Computed values

Q: What does r2SCAN+rVV10 shifted to the HSE06 gap give for Cu2(NO3)4·5H2O [C2/c]?
A: The direct optical absorption onset E_onset at 1 μm⁻¹ is 4.33 eV, the computed onset–gap separation (E_onset − E_gap) is 0.01 eV, the direct optical absorption onset E_onset at 10 μm⁻¹ is 5.44 eV, the optical absorption coefficient for vertical transitions at a wavelength of 589 nm is 0.00 per μm and the ideal PCE at 0.5 μm absorber thickness (direct transitions only) is 0.0 %.